Computed values

VAlGe (space group P3<sub>2</sub>12) | r2SCAN (remark: metallic, and in good metals electrons carry most of the heat) | B/G ratio: 1.45 | compressional wave velocity: 6.32 km s⁻¹ | transverse acoustic velocity: 3.79 km s⁻¹ | average sound velocity: 4.19 km s⁻¹ | T<sub>D</sub>: 511 K | κ<sub>L</sub>,min: 1.3 W/mK
La<sub>2</sub>CoZnBi (space group P4/mmm) | r2SCAN+rVV10 (remark: metallic, and in good metals electrons carry most of the heat) | B/G ratio: 1.90 | compressional wave velocity: 3.76 km s⁻¹ | transverse acoustic velocity: 2.09 km s⁻¹ | average sound velocity: 2.32 km s⁻¹ | T<sub>D</sub>: 235 K | κ<sub>L</sub>,min: 0.51 W/mK
ZrCuGeP (space group P4/nmm) | r2SCAN (remark: metallic, and in good metals electrons carry most of the heat) | B/G ratio: 1.54 | compressional wave velocity: 6.14 km s⁻¹ | transverse acoustic velocity: 3.62 km s⁻¹ | average sound velocity: 4.01 km s⁻¹ | T<sub>D</sub>: 477 K | κ<sub>L</sub>,min: 1.2 W/mK
Cr2AlSi3 (space group P4mm) | r2SCAN (remark: metallic, and in good metals electrons carry most of the heat) | B/G ratio: 1.46 | compressional wave velocity: 8.58 km s⁻¹ | transverse acoustic velocity: 5.13 km s⁻¹ | average sound velocity: 5.68 km s⁻¹ | T<sub>D</sub>: 736 K | κ<sub>L</sub>,min: 2.0 W/mK